Calculated properties

| crystal | system | method | remark | result |
|---|---|---|---|---|
| the reaction Al(C2H5)2(Cp)* → Al(C2H5)(Cp)* + C2H5* on Al/Sc-terminated Al3Sc(111) | - | harmonic transition-state theory on rev-vdW-DF2 | this method missed its lab check on barriers; an adsorbate's ring lies on the surface, and has nearly left its metal | log10 k_fwd (s⁻¹) at 200 °C 8.2; log10 k_fwd (s⁻¹) at 300 °C 9.1; log10 k_fwd (s⁻¹) at 400 °C 9.7 |
| alpha-aluminum(III) oxide | vacancy–magnesium complex (V_O–Mg_Al), total spin moment of 1 μB in the 0 charge state and 0 μB in the -1 charge state | HISS | - | configuration coordinate displacement ΔQ for the 0/-1 transition 1.78 amu^½ Å; largest atomic displacement between the 0 and -1 charge states 0.23 angstrom |